DFT results

Formula & Space group & Functional & Remark & Alloy formation enthalpy from the P4/mbm parent compounds Mn₂FeB₂ and W₂FeB₂ [meV/atom] \\
\hline
MnW3Fe2B4 & Amm2 & TM & doubtful: it includes the strain energy of another functional's geometry & 8.120 \\